DFT results

[PBEsol on HSE06 geometries] wurtzite AlN [P63mc, hexagonal], Ti_Al-O_N, charge +1, spin 1/2, about Cs symmetry, nucleus: Al with 4 N at 1.89 to 1.90 Å, 3.18 Å from the atom with the most spin, mean of 2 alike (remark: the isotropic part lacks core polarization): ²⁷Al isotropic hyperfine coupling constant = 4.37 MHz, ²⁷Al dipolar hyperfine coupling b (A_∥ = a_iso + 2b) = 0.75 MHz
[DD-PBE0 on HSE06 geometries] corundum (Al2O3), N_O-Mg_Al, charge +1, spin 1/2, about C1 symmetry, nucleus: Al with 6 O at 1.83 to 1.98 Å, 2.84 Å from the atom with the most spin (remark: the isotropic part lacks core polarization): ²⁷Al isotropic hyperfine coupling constant = 18.3 MHz, ²⁷Al dipolar hyperfine coupling b (A_∥ = a_iso + 2b) = 2.38 MHz